Calculated properties

Calculations on the (010) facet of ZnSnO₃ in #30 (7.8 Å film) with r²SCAN yield an ionization potential of 6.0 eV.

Calculations on a neutral N vacancy (next to 2 B) in Al2B4N3P3 in C222 (48-atom cell) with revTPSS (remark: doubtful) yield a net spin magnetization integrated over the cell of 0.000 Bohr magnetons and a largest single-site spin moment (m_max) of 0.000 Bohr magnetons.

Calculations on Ga₄Al₄Te₃SeS₄ in #156 with HSE06+D3 yield a calculated E_gap of 1.8 eV.

With GGA-PBEsol, we obtain for the (110) facet of SrGeF₆ in #225 (8.9 Å film) an ionization potential of 7.8 eV.

With PBEsol+DMFT, we obtain for the (100) surface of Co3Al2B2 in Cmmm (5.8 Å film) a calculated E_gap of 0.0 eV.

With r²SCAN, we obtain for a Hf substitutional on Al (Hf(Al)) (site 1 of 2) in D022 NbAl₃ (1 in 27) a DOS within ~0.4 eV of EF of 0.178 states/eV per atom.

Calculations on Ti4Co7Ge6 in Im-3m with HSEsol yield a DOS within ~0.4 eV of EF of 0.605 states/eV per atom.

With r²SCAN+rVV10, we obtain for a Cr substitutional on Mg (Cr(Mg)) in akimotoite (MgSiO₃) (1 in 8) a net spin magnetization integrated over the cell of 4 Bohr magnetons and a largest single-site spin moment (m_max) of 3.327 Bohr magnetons.

With r²SCAN+SOC, we obtain for a Sb substitutional on Nb (Sb(Nb)) in WC-type NbN (1 in 18) (remark: doubtful: it includes the strain energy of another functional's geometry) a substitution energy of 5.8 eV.

With GGA-PBEsol, we obtain for Y₂Rh₂Zn in #15 a bulk modulus B of 106 GPa.

With HISS, we obtain for the (110) facet of Ti₃Nb₂Ru₅ in #10 (8.4 Å film) a DOS within ~0.2 eV of EF of 0.360 states/eV per atom.

With r²SCAN, we obtain for O substituting for N in Mn2PdN in C2/m (1 in 8) a DOS within ~0.4 eV of EF of 0.382 states/eV per atom, a spin polarization near EF of -1.61 %, a net spin magnetization integrated over the cell of 0.549 Bohr magnetons and a largest single-site spin moment (m_max) of 3.819 Bohr magnetons.